1. hydroxylated α-cristobalite SiO2(101) (single silanols, 4.9 OH/nm²), band of the Hf-O stretch of O bonded to C and Hf (mixed with the skeletal bend at O bonded to C and Hf; rock of CH3 bonded to C; the higher in wavenumber of 2 such; one mode per cell) at the reacting site after the step O-H* + Hf(OEt)4 → O-Hf(OEt)3* + EtOH, 1.6 nm² per periodic cell: rev-vdW-DF2 (remark: not checked against measurements; the product may have lower forms) I_IR per cell (E ⊥ surface) 0.2 km/mol
2. Si(100)-(2×1), with one H on each dimer atom, band of the skeletal bend at CH bonded to two C (mixed with the C-C stretch of CH bonded to two C; 2 modes per cell) at the reacting site after the step Si-H* + SiPh(OMe)3 → Si-SiPh(OMe)2* + MeOH, 1.2 nm² cell: r²SCAN+rVV10 (remark: not checked against measurements; the product may have lower forms) I_IR per cell (E ⊥ surface) 0.1 km/mol
3. β-Si3N4(10-10) with 4.5 NH2 and 4.5 NH per nm², band of the rock of NH2 bonded to Si (one mode per cell) at the reacting site after the step N-H* + SiMe3(NMe2) → N-SiMe3* + HNMe2, 1.3 nm² cell: rev-vdW-DF2 (remark: not checked against measurements; the product may have lower forms) I_IR per cell (E ⊥ surface) 9.8 km/mol
4. amorphous InGaZnO4 with 6.9 OH per nm², band of the bend of OH bonded to Ga (one mode per cell) at the reacting site before the step O-H* + SiH3(NiPr2) → O-SiH3* + HNiPr2, 1.2 nm² cell: PBEsol (remark: not checked against measurements; one small patch, and a learned potential made the glass) I_IR per cell (E ⊥ surface) 18 km/mol